At the DD-PBE0 on HSE06 geometries level, As on Si's site next to N on C's site in 4H-SiC (P63mc) (4H polytype, charge +1, spin 1/2, on the hexagonal site of C and the quasi-cubic site of Si, about Cs symmetry, nucleus: C with 3 Si at 1.88 to 1.91 Å and 1 As at 1.92 Å, 1.92 Å from the atom with the most spin, mean of 2 alike) shows an A_iso(¹³C) of 12.4 MHz, an axial component b of the carbon-13 hyperfine tensor (A∥ = a + 2b) of 5.00 MHz and a net unpaired spin inside the atomic Voronoi polyhedron of 0.051 electrons.